We ran SevenNet-0 (machine-learned potential) on ZrPt8 (I4/mmm, No. 139) and found that its mean atomic volume is 16.2 Å³/atom. We ran r2SCAN on MgSc2Fe (P4/mmm, No. 123) and found that its mean atomic volume is 19.3 Å³/atom. When the (110) surface of VWMoRu (F-43m) (8.7 Å film) is calculated with HSE06, the calculated energy gap is 0.00 eV. When a neutral vacant gold site (next to 4 Ag and 8 Au) in NiAu4Ag (P4/mmm, No. 123) (24-atom cell, chemical potentials of the pure elements) is calculated with PBEsol, the E_f is 0.83 eV. When a neutral vacant indium site (site 2 of 4) in In4AlP4Sb (Cm, No. 8) (30-atom cell, chemical potentials of the pure elements) is calculated with r2SCAN+D3(BJ) (remark: doubtful: it includes the strain energy of another functional's geometry), the E_f is 4.28 eV. We ran PBEsol on a neutral N vacancy (site 1 of 4) in GaAl5N4P2 (P3m1) (36-atom cell, from the pure elements) and found that its E_f is 4.94 eV. We ran PBEsol on Ba4Bi7Sb (P2/m, No. 10) and found that its near-Fermi-level density of states (DOS, window half-width ≈ 0.4 eV) is 0.522 states/eV per atom and its E_mix (ref. BaBi2 and BaSb2, both Fd-3m) is 1.449 meV per atom. We ran LDA on the (101) facet of Zr4CuAs (P4/mcc, No. 124) (film thickness 4.1 Å) and found that its near-Fermi-level density of states (DOS, window half-width ≈ 0.2 eV) is 1.122 states/eV per atom.